Simulation summary

r2SCAN+U run on V₁₂Si₅O₂₄ [C2, monoclinic] finished: crystal density = 4.50 g/cm3, energy relative to the most stable decomposition products = 63 meV/atom
r²SCAN run on HgMnS2 [Pna21] finished: crystal density = 5.64 g/cm3, energy relative to the most stable decomposition products = 18 meV/atom, cohesive energy per atom = 3.06 eV atom⁻¹
r²SCAN run on Zr₂Ge₃ [C222₁, orthorhombic] finished: crystal density = 7.12 g/cm3, energy relative to the most stable decomposition products = 54 meV/atom, cohesive energy per atom = 5.28 eV atom⁻¹, total DOS at the Fermi energy = 0.13 per eV per atom
r2SCAN+rVV10 run on Al₃Si₄Sb₃ [P1, triclinic] finished: crystal density = 3.61 g/cm3, energy relative to the most stable decomposition products = 44 meV/atom, cohesive energy per atom = 3.99 eV atom⁻¹
r2SCAN+rVV10 run on molybdenum dioxide (MoO₂) [P2₁/c, monoclinic] finished: crystal density = 6.30 g/cm3, cohesive energy per atom = 5.95 eV atom⁻¹; vs measured: MoO2 (monoclinic, P21/c): density = 6.44 g/cm³, cohesive energy = 5.9898 eV per atom (0 K)
r2SCAN+U run on TiWF₆ [P1̄, triclinic] finished: crystal density = 5.18 g/cm3, energy relative to the most stable decomposition products = -1 meV/atom
PBEsol run on CrFeB₂ [Pmc2₁, orthorhombic] finished: crystal density = 6.71 g/cm3, energy relative to the most stable decomposition products = 47 meV/atom, total DOS at the Fermi energy = 0.71 per eV per atom
r2SCAN+rVV10 run on BiSc2F3 [P4/nmm] finished: crystal density = 6.47 g/cm3, energy relative to the most stable decomposition products = 291 meV/atom, cohesive energy per atom = 5.12 eV atom⁻¹, total DOS at the Fermi energy = 0.61 per eV per atom
r²SCAN run on praseodymium trihydride (PrH₃) [Pmmn, orthorhombic] finished: crystal density = 5.65 g/cm3, energy relative to the most stable decomposition products = 30 meV/atom; vs measured: PrH3 (Fm-3m): density = 5.813 g/cm³ (X-ray)
r²SCAN run on Tl₂W₂O₇ [P2₁/c, monoclinic] finished: crystal density = 8.72 g/cm3, energy relative to the most stable decomposition products = -26 meV/atom, cohesive energy per atom = 5.62 eV atom⁻¹
r²SCAN run on Be₂GeON₂ [Cmc2₁, orthorhombic] finished: crystal density = 4.31 g/cm3, energy relative to the most stable decomposition products = 58 meV/atom, cohesive energy per atom = 5.43 eV atom⁻¹
r²SCAN run on YFeRhGe₂ [P4/nmm, tetragonal] finished: crystal density = 7.60 g/cm3, energy relative to the most stable decomposition products = 18 meV/atom, cohesive energy per atom = 5.10 eV atom⁻¹, total DOS at the Fermi energy = 0.42 per eV per atom
r2SCAN+rVV10 run on Al₂HfSe₅ [C2/m, monoclinic], no spin finished: crystal density = 5.04 g/cm3, cohesive energy per atom = 4.63 eV atom⁻¹
r²SCAN run on ordered Sc₀.₆In₀.₄N [R3m, rhombohedral] finished: crystal density = 5.52 g/cm3, energy relative to the most stable decomposition products = 171 meV/atom, cohesive energy per atom = 5.26 eV atom⁻¹
r²SCAN run on Al₃NbO₆ [R3̄m, rhombohedral] finished: crystal density = 4.55 g/cm3, energy relative to the most stable decomposition products = 73 meV/atom, cohesive energy per atom = 6.48 eV atom⁻¹
r2SCAN+U run on IrV₂O₅ [Cc, monoclinic] finished: crystal density = 7.39 g/cm3, energy relative to the most stable decomposition products = 96 meV/atom
r2SCAN+rVV10 run on TeSeO₄ [Pmc2₁, orthorhombic] finished: crystal density = 5.25 g/cm3, energy relative to the most stable decomposition products = 24 meV/atom, cohesive energy per atom = 3.69 eV atom⁻¹; vs measured: TeSeO4 (Cc): density = 4.927 g/cm³ (X-ray diffraction)
r²SCAN run on ZrFeAl4 [P4/nmm] finished: crystal density = 4.47 g/cm3, energy relative to the most stable decomposition products = 49 meV/atom, cohesive energy per atom = 4.53 eV atom⁻¹, total DOS at the Fermi energy = 0.35 per eV per atom
r²SCAN run on Sr₅Ru₃ [I4/mcm, tetragonal] finished: crystal density = 5.00 g/cm3, cohesive energy per atom = 3.06 eV atom⁻¹, total DOS at the Fermi energy = 0.98 per eV per atom
r2SCAN+U run on LaMnRhO₄ [P2₁/c, monoclinic] finished: crystal density = 6.90 g/cm3, energy relative to the most stable decomposition products = 137 meV/atom
r²SCAN run on Tl₂BaGeTe₄ [P4̄2₁c, tetragonal] finished: crystal density = 6.54 g/cm3, energy relative to the most stable decomposition products = 14 meV/atom, cohesive energy per atom = 3.11 eV atom⁻¹
r²SCAN run on Zr3Al2 [P42/mnm] finished: crystal density = 5.31 g/cm3, energy relative to the most stable decomposition products = 37 meV/atom, cohesive energy per atom = 5.29 eV atom⁻¹, total DOS at the Fermi energy = 0.96 per eV per atom; vs measured: density = 5.34 g/cm³ (X-ray density)
r²SCAN run on Ca₁₀Ni₂₉H₃₄ [P4/mmm, tetragonal] finished: crystal density = 5.31 g/cm3, energy relative to the most stable decomposition products = 27 meV/atom, cohesive energy per atom = 3.56 eV atom⁻¹, total DOS at the Fermi energy = 0.42 per eV per atom
r2SCAN+rVV10 run on Sc₂Sn₃N₄ [R3̄m, rhombohedral] finished: crystal density = 6.08 g/cm3, energy relative to the most stable decomposition products = 207 meV/atom, cohesive energy per atom = 5.03 eV atom⁻¹, total DOS at the Fermi energy = 0.12 per eV per atom